DFT results

According to scalar-relativistic PBE0, an isolated pair of neutral Be and Pb atoms (lowest electronic state found, spin-unrestricted) (remark: unlike r2SCAN's) has a 2M_S at R = 0.6 Å of 0.00.
At the scalar-relativistic LDA level, an isolated neutral Al–W atom pair (lowest-energy spin-unrestricted solution found) (remark: unlike r2SCAN's) shows a 2M_S at R = 1.1 Å of 1.
At the scalar-relativistic LDA level, an isolated neutral Zn–Nb atom pair (lowest-energy spin-unrestricted solution found) (remark: unlike r2SCAN's) shows a 2M_S at R = 1.4 Å of 3.
At the scalar-relativistic CCSD(T) level, an isolated pair of neutral Zn and Hf atoms (lowest electronic state found, spin-unrestricted) (remark: less sure, as one determinant describes the pair poorly; unlike r2SCAN's) shows a 2M_S at R = 1.8 Å of 2 and a 2M_S at R = 2 Å of 2.
According to scalar-relativistic r2SCAN, an isolated neutral Ni–Zn atom pair (lowest-energy spin-unrestricted solution found) has a 2M_S at R = 0.25 Å of 2, a 2M_S at R = 0.3 Å of 2, a 2M_S at R = 0.35 Å of 0.00, a 2M_S at R = 0.4 Å of 0.00, a 2M_S at R = 0.45 Å of 0.00 and a 2M_S at R = 0.5 Å of 0.00.
According to scalar-relativistic r2SCAN, an isolated pair of neutral He and Hf atoms (lowest electronic state found, spin-unrestricted) has a 2M_S at R = 0.1 Å of 6, a 2M_S at R = 0.125 Å of 6, a 2M_S at R = 0.15 Å of 6, a 2M_S at R = 0.2 Å of 6, a 2M_S at R = 0.25 Å of 4 and a 2M_S at R = 0.3 Å of 4.
According to scalar-relativistic CCSD(T), an isolated neutral B–Ir atom pair (lowest-energy spin-unrestricted solution found) (remark: unlike r2SCAN's) has a 2M_S at R = 1.5 Å of 0.00.
At the scalar-relativistic r2SCAN level, an isolated neutral Zn–Xe atom pair (lowest-energy spin-unrestricted solution found) shows a 2M_S at R = 0.3 Å of 0.00, a 2M_S at R = 0.35 Å of 0.00, a 2M_S at R = 0.4 Å of 2, a 2M_S at R = 0.45 Å of 4, a 2M_S at R = 0.5 Å of 4 and a 2M_S at R = 0.7 Å of 2.